With HSE06@PBE, we obtain for an atomically thin sheet of Ga₂SeS (remark: doubtful) an electron affinity of 3.78 eV. Calculations on rhombohedral LiVSe₂ (space group #166) with DFT (PBEsol) yield a volume of 17.8 Å³ per atom. Calculations on hexagonal Y₂GaP₃ (space group #187) with PET-OMAD-S (machine-learned potential) yield a formation energy of -0.92 eV per atom. Calculations on tetragonal La₂ScLuO₆ (space group #123) with DFT (PBE) yield a formation energy of -3.28 eV per atom. Calculations on cubic HgZn₂Sn (space group #216) with DFT (PBEsol) yield a density of states within about 0.2 eV of the Fermi level of 0.388 states/eV per atom and a mean Fermi velocity of 11.32 10⁵ m/s. With DFT (PBEsol), we obtain for Zr₂AlN MAX phase a volume of 16.1 Å³ per atom. With DFT (PBEsol), we obtain for Ta (space group Im-3m) a density of states at the Fermi level of 1.272 states/eV per atom and a mean Fermi velocity of 6.363 10⁵ m/s. Calculations on an atomically thin sheet of MnTe with DFT (PBE) (remark: not the ground state) yield a mean distance to the nearest neighbour of 2.562 Å, a height between the outermost atoms of 3.528 Å, a lattice constant a of 3.716 Å and a mean distance from the Mn site to its 8 nearest neighbours of 2.595 Å. Calculations on rhombohedral Cr2Se3 (space group R-3) with DFT (r2SCAN) (remark: doubtful: it includes the strain energy of another functional's geometry) yield a formation energy of -0.83 eV per atom. Experimentally, Cr2Se3 (γ) has a formation enthalpy of -246.7 kJ/mol, or -0.5114 eV/atom (298.15 K, from Gibbs energy at 453 K and calorimetric entropies, electrochemical cell). With DFT (PBE), we obtain for cubic CsRb₃H₄ (space group #221) (+1.5% strain applied along the [110] axis) a volume of 29.2 Å³ per atom. With DFT (PBEsol), we obtain for tetragonal perovskite PbVO₃ (+2.25% (001) biaxial strain, out-of-plane dimension fixed) (remark: doubtful) a hole mass (harmonic mean over directions) of 4.442 m_e. With DFT (PBE), we obtain for monoclinic Ga₂Al₃Sb₂As₃ (space group #8) (remark: doubtful: it includes the strain energy of another functional's geometry) a formation energy of -0.31 eV per atom. Calculations on Ge5SnN8 (space group Pm) (-0.5% biaxial strain in the (100) plane) with hybrid DFT (HSE06) yield a calculated band gap of 2.75 eV. Calculations on trigonal CoAg₂Cu₅ (space group #156) with EAM (force field) (remark: without LO-TO splitting) yield a highest zone-center phonon of 261 cm⁻¹. With DFT (PBE), we obtain for tetragonal YPS₄ (space group #82) a calculated band gap of 1.81 eV. With PET-OMat-S (machine-learned potential), we obtain for monoclinic FePt₃B₄ (space group #6) (remark: without LO-TO splitting) a highest zone-center phonon of 784 cm⁻¹. With WC, we obtain for cubic BaFI (space group #216) (under 4 GPa pressure) a calculated band gap of 5.03 eV. With DFT (PBEsol), we obtain for InGaAs2 (space group P3m1) a shear modulus (Hill average) of 31.04 GPa, a Young's modulus (Hill average) of 79.47 GPa, an elastic constant C11 of 102.8 GPa, an elastic constant C12 of 42.31 GPa, an elastic constant C13 of 30.89 GPa and an elastic constant C33 of 128.8 GPa. Calculations on trigonal Zn₂STe (space group #156) with PBE+D3(BJ) yield a calculated band gap of 0.32 eV. When ZnS0.5Te0.5 (alloy) is measured, the band gap is 2.36 eV. With GLLB-SC, we obtain for α-quartz GeO₂ (space group #154) a calculated band gap of 6.28 eV. In the lab, it shows a band gap of 6.6 eV (hexagonal, quartz type). Calculations on trigonal MgZn₂Se₃ (space group #156) with DFT (PBEsol) yield a bulk modulus of 58 GPa. With DFT (PBE), we obtain for an atomically thin sheet of TaWS₄ (lattice parameters set to TaWSe₄ values) a work function of 5.96 eV. With DFT (PBE), we obtain for rhombohedral SrMgS₂ (space group #166) a lowest optical phonon at the zone centre (negative if imaginary) of 128.7 cm⁻¹, a mean electronic relative permittivity of 5.188, a long-wavelength refractive index (mean over directions) of 2.278 and a birefringence (extraordinary less ordinary index) of 0.020. Calculations on trigonal HgMg₃S₂Se₂ (space group #156) with DFT (PBEsol) yield a hole mass (harmonic mean over directions) of 0.365 m_e, a shear modulus (Hill average) of 15.72 GPa, a Young's modulus (Hill average) of 42.91 GPa, an elastic constant C11 of 77.08 GPa and an elastic constant C12 of 46.40 GPa.